Computed values

| compound | symmetry | system | functional | remark | surface energy [J/m²] |
|---|---|---|---|---|---|
| Sc4Au2AgGa | R-3m | (11-20) surface, 11.9 Å film | DFT-PBEsol | - | 1.27 |
| (110)-oriented orthorhombic Pd3CuZn surface | Cmcm | 7.9 Å thin film | DFT-PBEsol | - | 1.90 |
| (110)-oriented tetragonal TiIrO4 surface | I41md | 6.9 Å thin film | SevenNet-0 (machine-learned potential) | - | 0.84 |
| (110)-oriented orthorhombic FeIrCo4 surface | Pmmm | 6.2 Å thin film | DFT-HSE06 | not the ground state; doubtful: it includes the strain energy of another functional's geometry | 2.13 |
| (010)-oriented orthorhombic Ba3Ge4 surface | Immm | 7.5 Å thin film | PET-MAD-S 1.6 (machine-learned potential) | - | 0.90 |
| (010)-oriented monoclinic Ag2AuGaF6 surface | C2/m | 4.3 Å thin film | DFT-HSE06 | - | 0.25 |
| MgSc4C2S | P-6m2 | (11-20) surface, 8.4 Å film | PET-OMat-S (machine-learned potential) | - | 1.32 |
| CdSnO3 | R3c | (11-20) surface, 11.1 Å film | DFT-r2SCAN | - | 1.34 |